formula & case & functional & remark & log10(rate on oxidised Co / rate on SiO2) at 250 °C & log10(rate on oxidised Co / rate on SiO2) at 400 °C \\
\hline
wurtzite CoO(0001) with 5.7 bridging OH per nm² (a model of cobalt's native oxide) versus amorphous SiO2 with 4.1 OH per nm² & initial uptake of MoOF4 with no inhibitor, precursor at 10 Pa & transition-state theory on HSE06-D3(BJ)//r2SCAN+rVV10 (no better than guessing on published processes) & r2SCAN+rVV10 missed its lab check on sticking probabilities; first steps on ideal surfaces, not a film's selectivity; one patch of a glass that a learned potential made; the slab has a lower form; this approach missed its lab check on selectivity; uptake on oxidised Co may be too high & 0.2 & 1.0 \\